crystal & symmetry & functional & lowest ω_opt(Γ) (< 0 if imaginary) [cm^-1] \\
\hline
Hg2SSe & No. 122 & GGA-PBEsol & 20.18 \\
Pd5Sn & No. 155 & GGA-PBEsol & 74.62 \\
Ga2TeS & No. 12 & PET-OMAD-S+D3(BJ) (machine-learned potential) & 49.82 \\
Fr2TaOCl5 & No. 107 & PET-MAD-S 1.6 (machine-learned potential) & 14.05 \\